Computed values

According to PBEsol ΔSCF on r2SCAN+rVV10 geometries, a surface Y atom (bonded to 5 O, and to O of the adsorbate; 1.5 Å below the adsorbate-free surface's top heavy atom; one of 2 alike) beside reacted hexafluoroacetylacetone (enol) (split into C5HF6O2 (on Y) and H (on O)) on hydroxyl-terminated bixbyite Y₂O₃(111) with 3.1 bridging OH groups per square nanometer (coverage 0.52 × 10¹⁴ cm⁻²) (remark: its lab check passed, but had no case like this; other products may be lower; less sure for a transition metal in a compound) has a core-level Y 3d5/2 binding-energy shift (relative to the substrate's own line) of 0.30 eV. According to harmonic transition-state theory on optB88-vdW//rev-vdW-DF2, the surface reaction CO₂(a) → CO(a) + O(a) on Mo(321) at a pre-existing CO coverage of 9.0 nm⁻² (surface cell area 1.11 nm²) (remark: the same calculation in rev-vdW-DF2 missed its lab check on clean surfaces' barriers; the surface itself rearranges; the layer rearranges into a lower form than its reference; the layer rearranges into a higher form than its reference, and a lower one may exist; the layer has a lower arrangement that the search missed; the barrier may be far too high, as the path may not begin at the reactant's lowest pose; the search may have missed a lower arrangement of the layer) has a log10 of the backward rate constant in s⁻¹ (300 °C, per site at unit coverages) of 2.7. At the r2SCAN ΔSCF level, the Sc–C complex (ScHf–CO) in baddeleyite-type HfO₂ (charge +3, on the O site with 3 Hf at 2.04 to 2.14 Å, atom: Sc with 6 O at 2.00 to 2.31 Å and 1 C at 2.39 Å, part of the defect) (remark: such values missed their lab check, which had only other elements) shows a core-level Sc 2p binding-energy shift (relative to Sc on Hf's site at charge -1) of 1.15 eV, an initial-state part of the Sc 2p shift (relative to Sc on Hf's site at charge -1) of 1.14 eV and a final-state (screening) part of the Sc 2p shift (relative to Sc on Hf's site at charge -1) of 0.01 eV. At the rev-vdW-DF2 level, the band of the Hf-O stretch of O bonded to Ge and Hf (mixed with the Ge-O stretch of O bonded to Ge and Hf; one mode per cell) at the reacting site after the step Ge-O-H* + HfCl4 → Ge-O-HfCl3* + HCl (earlier: GeCl4 binds at O-H and loses Cl as HCl, then H2O replaces the grafted group's Cl with OH, releasing HCl (three times)) on hydroxylated α-cristobalite SiO₂(101) (single silanols, 4.9 OH/nm²) (cell area 1.6 nm²) (remark: the product may have lower forms) shows a mean length of the stretching bonds of 1.936 Å. At the r2SCAN ΔSCF on r2SCAN+rVV10 geometries level, an Al atom (in AlCl2; bonded to 2 Cl, and to N and Ti of the surface) of the adsorbed product of the step AlCl3 → AlCl2* + Cl* on TiN(100) (clean surface) (coverage 0.86 × 10¹⁴ cm⁻²) (remark: not checked against measurements; the product may have lower forms) shows a core-level Al 2p3/2 binding-energy shift (relative to Al bonded to 3 Cl in gaseous AlCl3, after adding the adsorbate-free surface's work function) of -6.39 eV, an initial-state part of the Al 2p3/2 shift (relative to Al bonded to 3 Cl in gaseous AlCl3, after adding the adsorbate-free surface's work function) of -3.12 eV and a final-state (screening) part of the Al 2p3/2 shift (relative to Al bonded to 3 Cl in gaseous AlCl3, after adding the adsorbate-free surface's work function) of -3.27 eV. According to TASK on r2SCAN+rVV10 geometries, 2H-MoS2 (P63/mmc) with Te on 2.08% of the S sites (7.7×10²⁰ cm⁻³) (bulk layered crystal, periodic array of neutral dopants, at the undoped r2SCAN+rVV10 lattice, no spin-orbit coupling) (remark: not checked against measurements) has a number of free carriers per dopant in the host's bands of 0.00. At the DFT (PBEsol) level, Mn grain-boundary diffusion in the (112̄1)[11̄00] symmetric tilt GB of HCP Ru (remark: the same calculation in r2SCAN missed its lab check) shows a migration barrier of the pair of substitutional Mn and a vacancy on Ru sites (along [1-100]) of 1.28 eV and a migration barrier of the pair of substitutional Mn and a vacancy on Ru sites (along [11-2-6]) of 1.28 eV. According to RPBE on r2SCAN geometries, substitutional Rh on the Al site (RhAl) in Ni₂Al₃ (space group P3̄m1, No. 164) (lowest-energy inequivalent site) (remark: not checked against measurements) has a solution energy (against bulk Rh and bulk Al) of 1.05 eV. According to DFT (r2SCAN), a Zn atom (with a share of the trapped electrons; neighbours O at 1.88, 1.91 and 1.94 Å; nearest metal Zn at 2.80 Å; 2.42 Å from the defect) at an O vacancy (charge 0; the missing O was bonded to 2 In and 2 Zn; nearest metals Zn at 1.8 Å, In at 2.2 Å, In at 2.2 Å, Zn at 2.4 Å and Zn at 3.1 Å) in a-InZnO (In:Zn = 1:3) (remark: such values missed their lab check; a learned potential made the glass; it may ionize in a larger cell) has a quadrupole coupling C_Q of ⁶⁷Zn of 45.5 MHz and a field-gradient asymmetry η of 0.45. At the RPBE level, a single Co adatom at a B step (with a triangular microfacet) of Zn(0001) (remark: the same calculation in r2SCAN+rVV10 missed its lab check on metal adatoms; the adatom is metastable, as it's lower once it enters or rearranges the surface) shows an adsorption energy at the step's foot, from the free atom (negative if bound) of -2.921 eV. According to DFT (PBEsol), the band of the O-H stretch of hydrogen-bonded OH bonded to Ga and In (the higher in wavenumber of 2 such; one mode per cell) at the reacting site after the step O-H* + MoO2Cl2 → O-MoO2Cl* + HCl on a-InGaZnO₄ (6.9 OH/nm²) (cell area 1.2 nm²) (remark: not checked against measurements; one small patch, and a learned potential made the glass; the product may have lower forms; rough, from few k-points) has an infrared intensity (per cell, summed over both in-plane directions) of 2000 km/mol. According to HSE06 on r2SCAN geometries, a Zn atom (bonded to 5 O; 3.63 Å from the defect) at an O vacancy (charge +2; the missing O was bonded to 4 In; nearest metals In at 2.4 Å, In at 2.4 Å, In at 2.7 Å, In at 2.9 Å and Zn at 3.6 Å) in a-InZnO (In:Zn = 2:1) (remark: such values missed their lab check; a learned potential made the glass) has a quadrupole coupling C_Q of ⁶⁷Zn of 29.2 MHz. According to ωB97M-V/SMD//B3LYP-D4, the aqueous-phase reaction in which peroxyacetic acid oxidizes the Ge-Ge bond of the germanium model cluster Ge(OH)F₂-GeH₃ (stepwise oxidation mechanism, 3 additional explicit waters, etchant concentration 1 mol/L) (remark: this method missed its lab check; no saddle was found, so a constrained structure stands in for it) has an electronic energy of the first transition state relative to the separated reactants (Ge-O forms and Ge-Ge breaks) of -15.0 kJ/mol. At the RPBE//rev-vdW-DF2 level, the surface reaction AlH(CH₃)₂(ads) → AlH(CH₃)(ads) + CH₃(ads) on Al/Ni-terminated NiAl(110) with preadsorbed Ni at a coverage of 22.4 nm⁻² (surface cell area 0.94 nm²) (remark: the surface itself rearranges) shows an energy of the transition state relative to the gas-phase reactant of -1.69 eV and an energy of the transition state less that on the clean surface, both relative to the gas of -1.15 eV. According to r2SCAN+rVV10, the band of the C-C stretch of CH bonded to two C and W (mixed with the bend of CH bonded to two C and W; the higher in wavenumber of 2 such; 2 modes per cell) at the reacting site after the step RuCp2 → Ru(C5H5)* + C5H5* on bare W(110) surface (cell area 1.1 nm²) (remark: the product may have lower forms) has a mean length of the stretching bonds of 1.477 Å, a Cartesian force constant between the bond's two atoms (along the bond) of 19.1 eV/Å² and a share of the named motion in the band of 42 %. According to r2SCAN on r2SCAN+rVV10 geometries, an O atom (bonded to C, and to Si of the surface; one of 2 alike) of intact adsorbed CO2 on bare (0001) β-Si₃N₄ (coverage 0.67 × 10¹⁴ cm⁻²) (remark: the surface is metastable, as it has a lower form) has a Bader charge of O (ground state) of -1.28 e, a Bader charge of O (with the core hole, counting its charge) of -0.74 e, an adsorbate's gain of Bader electrons with the core hole (which overstates the charge transfer) of 0.43 and a range of the initial-state O 1s shifts over the like atoms (highest less lowest) of 0.08 eV. At the DFT (r2SCAN) level, an O vacancy with one H 3.3 Å away (charge 0; as H on metal; the missing O was bonded to 4 Zn; the metals nearest to the vacant site are In at 1.8 Å, Zn at 2.0 Å, Zn at 2.1 Å, In at 2.5 Å and Zn at 3.4 Å) in a-InZnO (In:Zn = 1:5) (remark: not checked against measurements; a learned potential made the glass; it may ionize in a larger cell; this form is never the stable one in HSE06) shows a standard deviation of the whole ESR pattern from In, Ga and H hyperfine splittings of 105.8 mT, a standard deviation of the whole ESR pattern from In, Ga and H hyperfine splittings (without the nucleus that adds most) of 8.0 mT and a participation ratio of the spin (as a share of a cell of about 150 atoms) of 0.079. According to transition-state theory on HSE06//r2SCAN+rVV10 with r2SCAN+rVV10's prefactor, a single Ti atom adsorbed on clean InP(110) (remark: the same calculation in r2SCAN+rVV10 missed its lab check on barriers; the adatom is metastable, as it's lower once it enters or rearranges the surface; it lies within the top layers, so is no ordinary adatom; assumes that the spin changes freely along the path) has a rate per path of hopping in the easiest direction (25 °C) of 14000 s⁻¹, a rate per path of hopping in the easiest direction (100 °C) of 840000 s⁻¹, a rate per path of hopping in the easiest direction (250 °C) of 9e+07 s⁻¹ and a rate per path of hopping in the easiest direction (400 °C) of 1.2e+09 s⁻¹. According to harmonic transition-state theory on rev-vdW-DF2, SiH₂I₂* → SiHI₂* + H*, Co/Si-terminated CoSi(100), 3.2 Me-amd nm⁻² precoverage (1.56 nm² cell, Me-amd: N,N'-dimethylacetamidinate) (remark: this method missed its lab check on clean surfaces' barriers; it may split as it lands; the layer has a lower arrangement that the search missed; the barrier may be too low, as DFT didn't follow the whole path) has a log10 of the forward rate constant in s⁻¹ (200 °C) of 7.5, a log10 of the forward rate constant in s⁻¹ (300 °C) of 8.3 and a log10 of the forward rate constant in s⁻¹ (400 °C) of 8.9. According to LAK + Landauer transport, Mg impurity at the fcc Ir Σ9 (114)[11̄0] symmetric tilt GB (replacing Ir, 0.8 solute atoms per nm²) (remark: the same calculation in r2SCAN missed its lab check on pure metals' clean boundaries; a lower structure may exist; may not be converged) has a specific resistance added to the clean boundary's of 0.038 fΩ m², a specific resistance of 0.608 fΩ m², a mean electron reflection probability of 55.0 % and a Landauer conductance per area of 0.9052 ×10¹⁵ S/m². According to optB88-vdW//rev-vdW-DF2, the reaction HfCp2Cl2* + H* → HfCpCl2* + CpH* on Hf/N-terminated HfN(100) (remark: this method puts whole depositions too far uphill) has a reaction energy (each species adsorbed separately) of -0.91 eV. According to HISS, a •Si≡C3 center with Cl added close to the interface of Al₂O₃ with (0001)-oriented 4H-SiC (0.9 Å deep in 4H-SiC, interface 1, Si-face (0001) 4H-SiC/Al₂O₃) (remark: one site in one model; the site was built around H, so may be tight; a lower structure may be missing; the passivant also bonds to other atoms; not checked against measurements) has a binding energy (positive if bound) relative to a free Cl atom (charge 0 before and after) of 4.34 eV, a binding energy (positive if bound) relative to a free Cl atom (Fermi level at the VBM of 4H-SiC) of 2.37 eV, a binding energy (positive if bound) relative to a free Cl atom (Fermi level at mid-gap of 4H-SiC) of 4.21 eV and a binding energy (positive if bound) relative to a free Cl atom (Fermi level at the CBM of 4H-SiC) of 3.71 eV. According to hybrid DFT (HSE06), vanadium (V, which isn't a vacancy) on Pb's site in PbZrO3 (space group Pbam) (on the 4h site with 8 O neighbours at a mean 2.73 Å) (remark: a further charge may be stable; this method missed its lab check) has a highest stable charge of 3 e and a lowest stable charge of -2 e. At the DD-r2SCAN level, substitutional C on the O site (CO) in hexagonal La₂O₃ (spin state with total moment 0 μB for defect charge +4 and 1 μB for defect charge +3, metastable form of the defect at charge +4) (remark: one charge is never the lowest (negative U); the host also self-traps holes; such values missed their lab check) shows an emission width at 0 K (hole capture at charge +3) of 0.52 eV.